Simulation summary

When Mo(CO)6 adsorbed on (101)-oriented α-cristobalite SiO₂ with surface Si–H species at an areal density of 4.9 nm⁻² (1.63 nm² surface unit cell) is calculated with HSE06-D3(BJ)//r2SCAN+rVV10 (remark: not checked against measurements), the energy of molecular adsorption, with negative values meaning bound is -0.51 eV.